the gas-phase reaction RuO4 + cyclo[NHSiH2NHSiH2] → RuO3(cyclo[NSiH2NHSiH2])(OH), second reactant: a molecular model of a silazane ring of two Si; surface modeled: silicon nitride by ωB97X-D3(BJ) (remark: a structure keeps a stray imaginary mode; spin-contaminated) -> ΔS‡ (298 K, 1 bar, singlet path, vs. separated reactants) -152.2 J/(mol K), vibrational zero-point component of Δ‡H on the singlet PES referenced to the separated reactants -10.0 kJ mol⁻¹
gas-phase metathesis of NbI₅ with SiH₃N(CH₃)₂ to form Nb(N(CH₃)₂)I4 and SiH₃I by ωB97X-D3(BJ) -> ΔS‡ (298 K, 1 bar, singlet path, vs. separated reactants) -214.7 J/(mol K), vibrational zero-point component of Δ‡H on the singlet PES referenced to the separated reactants 8.6 kJ mol⁻¹
gas-phase protolysis Ru(C2H5)Cp(CO)2 + HCl → Ru(C2H5)Cl(CO)2 + CpH by ωB97X-D3(BJ) (ωB97X-V for some structures) -> ΔS‡ (298 K, 1 bar, singlet path, vs. separated reactants) -138.4 J/(mol K), vibrational zero-point component of Δ‡H on the singlet PES referenced to the separated reactants -2.3 kJ mol⁻¹
the gas-phase ligand exchange WF6 + Zn(C2H5)2 → W(C2H5)F5 + Zn(C2H5)F by ωB97X-D3(BJ) -> ΔS‡ (298 K, 1 bar, singlet path, vs. separated reactants) -169.3 J/(mol K), vibrational zero-point component of Δ‡H on the singlet PES referenced to the separated reactants 4.4 kJ mol⁻¹
SiH₃N(CH₃)₂ + AlCl₃ → SiH₂ClN(CH₃)₂ + AlHCl₂ (gas-phase ligand exchange) by ωB97X-D3(BJ) -> ΔS‡ (298 K, 1 bar, singlet path, vs. separated reactants) -176.2 J/(mol K), vibrational zero-point component of Δ‡H on the singlet PES referenced to the separated reactants 7.4 kJ mol⁻¹
the gas-phase ligand exchange MoOCl4 + Si2H6 → MoH(O)Cl3 + SiH3SiH2Cl by ωB97X-D3(BJ) -> ΔS‡ (298 K, 1 bar, singlet path, vs. separated reactants) -160.3 J/(mol K), vibrational zero-point component of Δ‡H on the singlet PES referenced to the separated reactants 6.2 kJ mol⁻¹
the gas-phase protolysis MoO2Cl2 + H2O2 → MoO2(OOH)Cl + HCl by ωB97X-D3(BJ) -> ΔS‡ (298 K, 1 bar, singlet path, vs. separated reactants) -170.9 J/(mol K), vibrational zero-point component of Δ‡H on the singlet PES referenced to the separated reactants -6.8 kJ mol⁻¹
gas-phase ligand exchange Pt(MeCp)(CH3)3 + Zn(C2H5)2 → Pt(C2H5)(MeCp)(CH3)2 + Zn(C2H5)(CH3) by ωB97X-D3(BJ) -> ΔS‡ (298 K, 1 bar, singlet path, vs. separated reactants) -225.5 J/(mol K), vibrational zero-point component of Δ‡H on the singlet PES referenced to the separated reactants 3.4 kJ mol⁻¹
protonolysis reaction MoCl₄ + (CH₃)₃CNH₂ → Mo((CH₃)₃CNH)Cl₃ + HCl in the gas phase by ωB97X-D3(BJ) -> triplet-path activation entropy from the free reactants (298 K, 1 bar) -167.6 J/(mol K), zero-point energy contribution to the activation enthalpy relative to the separated reactants on the triplet pathway -9.9 kJ mol⁻¹
gas-phase reaction CH3C(O)OH + Si(O)(OSiH3)3 → CH2C(O)OH + Si(OH)(OSiH3)3, second reactant: a molecular model of a non-bridging oxygen, which is an Si-O radical; surface modeled: silica by ωB97X-D3(BJ) -> activation entropy ΔS‡ at 298 K and 1 bar for the doublet pathway from isolated reactants -221.0 J/(mol K), ZPE correction to the doublet barrier height measured from the isolated reactants -6.1 kJ mol⁻¹
the gas-phase protolysis Rh(acac)(cod) + HI → Rh(cod)I + Hacac, Hacac: acetylacetone (enol), acac: acetylacetonate, cod: 1,5-cyclooctadiene by ωB97X-D3(BJ) -> ΔS‡ (298 K, 1 bar, singlet path, vs. separated reactants) -158.5 J/(mol K), vibrational zero-point component of Δ‡H on the singlet PES referenced to the separated reactants 5.5 kJ mol⁻¹
the gas-phase ligand exchange Si(OCH3)4 + BH3 → SiH(OCH3)3 + BH2OCH3 by ωB97X-D3(BJ) -> ΔS‡ (298 K, 1 bar, singlet path, vs. separated reactants) -169.8 J/(mol K), vibrational zero-point component of Δ‡H on the singlet PES referenced to the separated reactants 17.5 kJ mol⁻¹
protonolysis reaction Ir(CH₂CHCH₂)(CO)₃(g) + HI(g) → IrI(CO)₃(g) + CH₃CHCH₂(g) by ωB97X-D3(BJ) -> ΔS‡ (298 K, 1 bar, singlet path, vs. separated reactants) -146.6 J/(mol K), vibrational zero-point component of Δ‡H on the singlet PES referenced to the separated reactants 1.0 kJ mol⁻¹
gas-phase reaction Ru(cyclo[CHCHCHCHN])(EtCp) + SiH(NH2)3 → RuH(cyclo[CHCHCHCHN]) + Si(NH2)3(cyclo[C(CH2CH3)CHCHCHCH]), second reactant: a molecular model of a hydride on nitride; surface modeled: silicon nitride by ωB97X-D3(BJ) (remark: another of the model's groups binds in the highest saddle, which may lie too low) -> ΔS‡ (298 K, 1 bar, singlet path, vs. separated reactants) -212.6 J/(mol K), vibrational zero-point component of Δ‡H on the singlet PES referenced to the separated reactants 6.7 kJ mol⁻¹
gas-phase reaction Hf(CH3O)(MeCp)2(CH3) + C6H5OH → Hf(OC6H5)(MeCp)2(CH3) + CH3OH, second reactant: a molecular model of a phenolic hydroxyl; surface modeled: an oxidised carbon mask, or a resist by ωB97X-D3(BJ) -> ΔS‡ (298 K, 1 bar, singlet path, vs. separated reactants) -206.6 J/(mol K), vibrational zero-point component of Δ‡H on the singlet PES referenced to the separated reactants -2.2 kJ mol⁻¹
gas-phase silylation WH2Cp2 + SiH4 → WH(SiH3)Cp2 + H2 by ωB97X-D3(BJ) -> ΔS‡ (298 K, 1 bar, singlet path, vs. separated reactants) -155.4 J/(mol K), vibrational zero-point component of Δ‡H on the singlet PES referenced to the separated reactants -0.7 kJ mol⁻¹